Crystal & Symmetry & Method & D$_{calc}$ [g cm⁻³] & Cohesive energy per atom [eV per atom] \\
\hline
Cu$_2$BeRe$_6$Te$_3$S$_8$ & C2/c, No. 15 & DFT (r2SCAN) & 6.92 & 4.83 \\